PET-OMat-S (machine-learned potential) run on LaYPtPd (F-43m) (remark: without LO-TO splitting) finished: highest zone-center phonon = 136 cm⁻¹
DFT-PBEsol run on NaHTe (P21/m) (remark: without LO-TO splitting) finished: highest zone-center phonon = 1949 cm⁻¹
DFT-r2SCAN run on Li2TeO3 (P321) (remark: without LO-TO splitting) finished: highest zone-center phonon = 759 cm⁻¹
DFT-PBEsol run on NaZnAs (P63mc) (remark: without LO-TO splitting) finished: highest zone-center phonon = 220 cm⁻¹
DFT-PBEsol run on In5SnSb3Te (P1), -3.6% uniaxial strain along [010], other dimensions held (remark: without LO-TO splitting) finished: highest zone-center phonon = 196 cm⁻¹
DFT-PBEsol run on Mg4BiSbN6 (Cm) (remark: without LO-TO splitting) finished: highest zone-center phonon = 701 cm⁻¹
DFT-HSE06 run on BaSr3S4 (Cmmm) (remark: without LO-TO splitting) finished: highest zone-center phonon = 253 cm⁻¹
PET-OMat-S (machine-learned potential) run on GaAlB2Sb4 (Pmm2), +3% biaxial strain in the (001) plane, other dimensions held (remark: without LO-TO splitting) finished: highest zone-center phonon = 471 cm⁻¹
PET-OMAD-S+D3(BJ) (machine-learned potential) run on Sn2ZrS3Se3 (P3m1), external pressure of 2 GPa (remark: without LO-TO splitting) finished: highest zone-center phonon = 342 cm⁻¹
DFT-PBEsol run on CoGe2 (Cmce), +1.5% biaxial strain in the (001) plane, other dimensions held (remark: without LO-TO splitting) finished: highest zone-center phonon = 280 cm⁻¹
r2SCAN+D3(BJ) run on Sb2Se2Te (R3m), -1.2% uniaxial strain along [1-100] (remark: without LO-TO splitting) finished: highest zone-center phonon = 197 cm⁻¹
PET-OMat-S (machine-learned potential) run on NiAu2Sn2 (P-6m2) (remark: without LO-TO splitting) finished: highest zone-center phonon = 180 cm⁻¹